Mg$_5$S$_3$SeTe (R3m) by PBEsol => enthalpy of formation -1.22 eV/atom
Ag4Sn2Se3STe2 (P1) by SevenNet-0+D3(BJ) (machine-learned potential) => atomic volume 28.6 Å^3/atom